First-principles data

Palladium on the platinum site (site 1 of 3) in Ba2Pt4Ga3Sb [C222] (substituted fraction x = 1/12) was studied in r²SCAN, where its ΔE_sub equals 0.19 eV.
Bromine on the boron site in tau-Co20Al3B6 (substituted fraction x = 1/6) was studied in LDA (remark: doubtful: it includes the strain energy of another functional's geometry), where its ΔE_sub equals 4.50 eV.
Within HSE, the (110) surface of ZnGeN2 [I-42d] (9.6 Å film) is found to have a calculated electronic band gap of 2.70 eV. Measurements on bulk ZnGeN2 (Pna21) find a band gap of 3.3 eV (approximate value).
Within HSE, the (110) surface of NbV2Mo [P4/mmm] (d_slab = 4.3 Å) is found to have a work function of 4.55 eV.
Magnesium on the scandium site in NaScP2S6 [Fdd2] (substituted fraction x = 1/4) was studied in HSE (remark: doubtful: it includes the strain energy of another functional's geometry), where its ΔE_sub equals 3.83 eV.
P substituting for O (site 3 of 4) in Ba2ZnO3 [C2/c] (1 in 12) was studied in HSE, where its ΔE_sub equals 4.99 eV.
A neutral molybdenum-on-aluminum antisite defect (site 2 of 4) in WMoCuAl9 [P312] (supercell size: 36 atoms, reference: pure elements) was studied in MACE-MPA-0 (machine-learned potential), where its E_form equals 0.00 eV.
Within sX-LDA, iridium on the silicon site (site 2 of 2) in SiSe2 [P21/c] (substituted fraction x = 1/8) (remark: doubtful) is found to have a total magnetization of the cell of 0.500 μB and a maximum spin magnetic moment on a single atom of 0.352 μB.
The neutral germanium vacancy (next to 4 Cu and 4 Ta) in TaCuGe2 [P4/nmm] (supercell size: 32 atoms, reference: pure elements) was studied in SG4 (remark: doubtful: it includes the strain energy of another functional's geometry), where its E_form equals 2.17 eV.
Within GGA-PBEsol, titanium on the molybdenum site (site 3 of 3) in Ta6WMo5 [C2/m] (substituted fraction x = 1/10) is found to have a lattice parameter a of 7.839 Å, a b-axis length of 13.58 Å, a lattice constant c of 4.531 Å, a ⟨d⟩ from the doped site to its 8 NNs of 2.804 Å and a relative change in mean atomic volume of 0.336 %.
The neutral sulfur vacancy (next to 2 Pb and 4 Sn) in Pb2Sn2S3Te [P-1] (cell size N_atoms = 32) was studied in HSE, where its calculated maximum bandgap in the neighbourhood of the Fermi energy equals 0.580 eV and its calculated highest occupied to lowest unoccupied eigenvalue gap equals 0.000 eV.
Within GGA-PBEsol, tungsten on the niobium site in NbAl5 [C2/c] (substituted fraction x = 1/6) (remark: doubtful: the average over energy may be far from the value at the Fermi level itself, and can even change the other way) is found to have a DOS near EF (about ±0.4 eV) of 0.262 states/eV per atom.
Within PET-MAD-S 1.6 (machine-learned potential), Zn2TiSnO6 [R3] is found to have a volume per atom of 10.7 Å³ per atom.
Within r²SCAN, the (010) surface of Zr8CN2 [C2/m] (d_slab = 7.7 Å) is found to have a DOS near EF (about ±0.2 eV) of 0.777 states/eV per atom.
Within r2SCAN+rVV10, LaRh2SbAs [P4/nmm] is found to have a DOS near EF (about ±0.2 eV) of 0.635 states/eV per atom.
Within GGA-PBEsol, the (100) surface of GdMn2Si2 [I4/mmm] (d_slab = 5.8 Å) is found to have a ⟨dNN⟩ of 2.441 Å, a z_max − z_min of the slab's atomic positions of 3.841 Å and a minimum atomic pair distance r_min of 2.289 Å.